Calculated properties

ZnAl2Se3S (space group Cm) | DFT-r2SCAN | cell volume per atom: 23.1 Å^3/atom
Lu$_{4}$PAsBiSb (space group P2/m, No. 10) | DFT-r2SCAN | DOS near E$_{F}$ (about ±0.2 eV): 0.134 states/eV per atom
HfGeN$_{2}$O (space group I4mm, No. 107), at the lattice parameters of HfZrN$_{2}$O | optB88-vdW+U | DOS near E$_{F}$ (about ±0.2 eV): 0.078 states/eV per atom
TiAu$_{2}$ (space group I4/mmm, No. 139), (100) biaxial strain, ε = +2.4% | PBEsol+SOC | magnetic moment: 0.13 μB/atom
ZnCd$_{2}$HgS$_{3}$Se (space group Pm, No. 6) | DFT-r2SCAN | cell volume per atom: 24.8 Å^3/atom
In$_{2}$Ga$_{6}$Se$_{7}$S (space group P3m1, No. 156), (0001) biaxial strain, ε = +0.5% | rVV10 (remark: without LO-TO splitting) | highest Γ-point phonon frequency: 288 cm⁻¹
TaNb$_{3}$V$_{4}$Al$_{4}$ (space group Pmm2, No. 25), under biaxial strain of +1% in the (001) plane, other dimensions fixed | DFT-PBEsol | theoretical bandgap energy: 0.00 eV
MgCdSi$_{2}$P$_{4}$ (space group I$\bar{4}$, No. 82) | PET-OMat-S+D3(BJ) (machine-learned potential) | cell volume per atom: 20.6 Å^3/atom